GW (G0W0 from PBE) run on lutetium orthotantalate [P-4m2, #115], at 3 GPa (remark: doubtful: the step to a band edge, which was taken from another method's bands, may not hold here) finished: calculated band gap = 2.20 eV
PBE+U run on magnesium niobium chromium oxide (Mg2Nb2CrO8) [C2/c, #15] finished: net magnetic moment μ = 0.00 μB per atom
PBE+D3(BJ) run on indium gallium sulfide (InGaS2) [R3m, #160] (remark: without LO-TO splitting) finished: highest optical phonon frequency at Γ = 322 cm^-1
PET-OMAD-S (machine-learned potential) run on PbCdSeTe [P3m1, #156] finished: cell volume per atom = 36.7 Å³ per atom
MACE-MPA-0 (machine-learned potential) run on FeCr2CSn [P4/mmm, #123] finished: softest optical mode frequency at q = 0 (negative if unstable) = 45.23 cm^-1
PBE run on Ta-Nb-V-Mn compound TaNbV3Mn [R3m, #160], -2% biaxial strain in the (0001) plane finished: density of electronic states g(E) within roughly 0.2 eV on either side of the Fermi level = 0.504 states/eV per atom, strain energy E_s = 11.60 meV per atom, average in-plane stress (σ_xx + σ_yy)/2 (tensile > 0) = -6.226 GPa
PBEsol run on Ti-Pd-Au compound Ti2PdAu [Pmm2, #25], +1.5% uniaxial strain along [001], other dimensions held finished: average nearest-neighbor distance = 2.760 Å, distance from palladium to the closest atom in its first coordination shell = 2.760 Å, longest center-to-vertex distance in the Pd coordination polyhedron = 2.924 Å
PBEsol run on Au [Im-3m] (remark: doubtful) finished: crystallographic density D_x = 18.84 g/cc, average nearest-neighbor distance = 2.825 Å, average nearest-neighbor distance at the 8-coordinate Au site = 2.825 Å; vs observed: Au (fcc, Fm-3m): density = 19.29 g/cm³ (293 K)
PBE run on NiCu [P-3m1] (remark: doubtful: it includes the strain energy of another functional's geometry) finished: formation energy from the elements = 0.05 eV/atom
PBEsol run on scandium indium nitride (ScInN2) [C2/m, #12], +0.8% biaxial strain in the (001) plane finished: effective mass of electrons = 0.16 m0
PET-MAD-S 1.6+D3(BJ) (machine-learned potential) run on CdRb2F2Cl2 [P4/mmm, #123] (remark: without LO-TO splitting) finished: highest optical phonon frequency at Γ = 354 cm^-1
PBEsol run on antifluorite diberyllium carbide, -2.25% uniaxial strain along [111] finished: effective mass of electrons = 0.30 m0